Computed values

Crystal; System; Functional; Share of 589 nm light that the free film absorbs [%]; Share of 193 nm light that the free film absorbs [%]
Mo₂S₂SeTe; 2D form; MGGAC; 7.200; 13.90